With r²SCAN+U+rVV10, we obtain for Ag1 Cl6 Cr1 Rb2 [P-3m1, trigonal] an ab-plane hole mass of 9.0 m0 and a m$_h$* along c of 15 m0. Calculations on F2 Nd2 O1 Se1 [P6$_3$/m, hexagonal] with r²SCAN yield an ab-plane hole mass of 12 m0 and a m$_h$* along c of 1.6 m0. With r²SCAN, we obtain for Al3 Au1 V4 [Immm, orthorhombic] a mean atoms-in-molecules (AIM) basin volume for V of 13.2 Å3, a mean atoms-in-molecules (AIM) basin volume for Au of 25.9 Å3 and a mean atoms-in-molecules (AIM) basin volume for Al of 12.4 Å3. Calculations on Ba3 Bi4 Zn2 [C2/m, monoclinic] with r²SCAN+rVV10 yield a volume per atom of 34.9 Å³/atom. With r²SCAN, we obtain for Ba4 Ga1 Si3 [Pmm2, orthorhombic] a Fermi-level density of states of 0.36 per eV per atom. Calculations on Ce3Cu4Ge4 [Immm] with r²SCAN yield a magnetic moment per atom of 0.00 μ_B/atom. Calculations on As2 Ba1 Cu2 Sr1 [P-3m1, trigonal] with r²SCAN yield a reflectivity (450 nm) of 44 %, a reflectivity (550 nm) of 42 %, a reflectivity (633 nm) of 42 % and a reflectivity (650 nm) of 42 %. With r²SCAN, we obtain for B2 Fe2 Tm1 [I4/mmm, tetragonal] (remark: 4f moments left out) a slope of ln(magnetic moment) vs. ln(volume) of 0.79 and a bulk modulus (K) of 185 GPa.